{"formula": "Sc2IrCo(110) surface", "sg": "Fm-3m", "case": "4.4-Å-thick slab", "xc": "BEEF-vdW", "remark": "doubtful: it includes the strain energy of another functional's geometry", "surface energy [J/m²]": 1.70}
{"formula": "RhCuSe4(100) surface", "sg": "P2/m", "case": "14.4-Å-thick slab", "xc": "r²SCAN", "surface energy [J/m²]": 0.47}
{"formula": "PtNi3(100) surface", "sg": "I4/mmm", "case": "7.2-Å-thick slab", "xc": "HSE", "remark": "doubtful: the cells may be in different spin or electronic states, so their differences needn't come from the stated change", "magnetic moment [μB per atom]": 0.81}
{"formula": "La2Ir(10-10) surface", "sg": "P-3m1", "case": "3.6-Å-thick slab", "xc": "r²SCAN", "mean distance to the nearest neighbour [Å]": 2.710, "distance between the film's outermost nuclei [Å]": 1.070, "shortest distance between two atoms [Å]": 2.710}
{"formula": "MnCoGa", "sg": "I4mm", "xc": "PET-OMat-S (machine-learned potential)", "bulk modulus [GPa]": 132}
{"formula": "NbSnSe4", "sg": "C2/m", "case": "sheet, 2 layers", "xc": "optB88-vdW", "remark": "doubtful: the cells may differ in a second way, such as a distortion that only some of them made, so their differences needn't come from the stated change", "cleavage energy [J/m²]": 0.38}
{"formula": "Ti2Pd3Ag", "sg": "P4/mmm", "xc": "mBEEF", "density of states within about 0.2 eV of the Fermi level [states/eV per atom]": 0.990}
{"formula": "InSn3(0001) surface", "sg": "P6_3/mmc", "case": "8.2-Å-thick slab", "xc": "WC", "work function [eV]": 3.72}
{"formula": "Ba2GaSe(001) surface", "sg": "Cmcm", "case": "6.8-Å-thick slab", "xc": "vdW-DF-cx", "work function [eV]": 1.22}
{"formula": "Cs2PSe5", "sg": "P-1", "case": "neutral Se vacancy (site 5 of 5), 32-atom supercell, referenced to the pure elements", "xc": "LDA", "remark": "doubtful: it includes the strain energy of another functional's geometry", "formation energy [eV]": 0.46}
{"formula": "tetragonal scheelite bismuth vanadate(101) surface", "sg": "I4_1/a", "case": "14.0-Å-thick slab", "xc": "HLE16", "ionization energy [eV]": 7.55}
{"formula": "Mg2NbRh4In", "sg": "P4/mmm", "case": "neutral Nb vacancy, 32-atom supercell, referenced to the pure elements", "xc": "HSE", "remark": "doubtful: it includes the strain energy of another functional's geometry", "formation energy [eV]": 3.41}
{"formula": "antiperovskite Sc3InN", "sg": "Pm-3m", "case": "substitutional Pd impurity at the In site, 14.3% Pd doping", "xc": "HSE", "density of states within about 0.4 eV of the Fermi level [states/eV per atom]": 0.319}
{"formula": "Fe4Al3Si", "sg": "P4/mmm", "case": "In substituting for Al (14-fold site), 1 in 12", "xc": "optB86b-vdW", "remark": "doubtful: it includes the strain energy of another functional's geometry", "substitution energy [eV]": 2.05}
{"formula": "Ni7RuSi12", "sg": "C222", "xc": "r²SCAN", "formation energy [eV per atom]": -0.14}
{"formula": "LiLa2RuO6", "sg": "P21/c", "case": "neutral La-on-Ru antisite, 40-atom cell", "xc": "HSE", "remark": "not the ground state", "calculated widest gap near the Fermi level [eV]": 1.544, "calculated gap between filled and empty levels [eV]": 0.220, "net spin moment of the cell [μB]": 7, "largest spin moment on one atom [μB]": 1.771}
{"formula": "Ag2Al", "sg": "P21/m", "case": "(010) surface, 10.4 Å film", "xc": "r²SCAN", "remark": "doubtful", "density of states within about 0.2 eV of the Fermi level [states/eV per atom]": 0.262}
{"formula": "Sr3MoO6", "sg": "R-3", "case": "neutral O vacancy (site 1 of 2), calculated in a cell of 40 atoms", "xc": "r²SCAN", "net spin moment of the cell [μB]": 2}
{"formula": "Au3InGaSn", "sg": "P2_1/m", "case": "neutral Sn antisite on the Ga site, calculated in a cell of 24 atoms", "xc": "r2SCAN+SOC", "density of states within about 0.4 eV of the Fermi level [states/eV per atom]": 0.329}
{"formula": "YZnSbO(100) surface", "sg": "P4/nmm", "case": "4.0-Å-thick slab", "xc": "r²SCAN", "ionization energy [eV]": 3.64}
{"formula": "CaCo2SiP(100) surface", "sg": "I4mm", "case": "3.8-Å-thick slab", "xc": "r²SCAN", "work function [eV]": 4.01}
{"formula": "CaLa2ZrO6(10-10) surface", "sg": "R-3", "case": "5.2-Å-thick slab", "xc": "GGA-PBEsol", "ionization energy [eV]": 4.81}
{"formula": "HfPd9Sn2", "sg": "P4/mmm", "case": "Al substituting for Sn, 1 in 4", "xc": "MACE-MPA-0 (machine-learned potential)", "substitution energy [eV]": -0.42}
{"formula": "RbLi2F3", "sg": "Immm", "xc": "HSE", "calculated smallest direct gap [eV]": 9.476}
{"formula": "Y2Sb(100) surface", "sg": "P4/nmm", "case": "11.0-Å-thick slab", "xc": "LDA", "density of states within about 0.2 eV of the Fermi level [states/eV per atom]": 1.142}
{"formula": "FrK2H3", "sg": "P-3m1", "xc": "GGA-PBEsol", "bulk modulus [GPa]": 13}
{"formula": "TiMn2S6", "sg": "P-3m1", "case": "neutral Ti-on-Mn antisite, 36-atom cell", "xc": "LDA", "remark": "doubtful: the moment doesn't fit the electron count, so bands are partly filled on this k-mesh", "net spin moment of the cell [μB]": 20.69, "largest spin moment on one atom [μB]": 3.228}
{"formula": "Mg3ZnTe4", "sg": "Cm", "xc": "GGA-PBEsol", "mean distance from Mg to its 4 nearest neighbours [Å]": 2.778}
{"formula": "Cs4RhO4", "sg": "I4/m", "case": "(100) surface, 17.2 Å film", "xc": "WC", "remark": "not the ground state", "ionization energy [eV]": 1.14}
{"formula": "CrIr2Rh", "sg": "I-4m2", "case": "(100) surface, 7.5 Å film", "xc": "GGA-PBEsol", "magnetic moment [μB per atom]": 0.33}
{"formula": "Fe4Co5Ni7", "sg": "P2/m", "xc": "HISS", "density of states within about 0.4 eV of the Fermi level [states/eV per atom]": 0.230, "spin polarisation near the Fermi level [%]": -11.67, "largest spin moment on one atom [μB]": 3.480}
{"formula": "WMoGe4(110) surface", "sg": "P4/mmm", "case": "11.7-Å-thick slab", "xc": "r2SCAN+SOC", "remark": "doubtful: it includes the strain energy of another functional's geometry", "surface energy [J/m²]": 1.82}